Computed values

hexagonal Si$_6$Ti$_7$V$_3$ in P$\bar{6}$2m / DFT (r2SCAN) / density of states within about 0.4 eV of the Fermi level 0.630 states/eV per atom / spin polarisation near the Fermi level 9.09 % / largest spin moment on one atom 1.267 μB